thermal ALD of Mo on Mo(110) from MoO2I2, then Al(CH3)3, doses: 10 Pa for 2 s then 100 Pa for 10 s, with 5 s purges by a mean-field microkinetic model on optB88-vdW//rev-vdW-DF2 (worse than guessing on published processes) (remark: this model missed its lab check; saturation is unsure, as dense layers rebuild the surface; no growth of Mo, with solid Al2O3 favoured; that may be false, as this functional puts deposition too far uphill) → net GPC (Mo, 300 °C) 0.00 atoms/nm²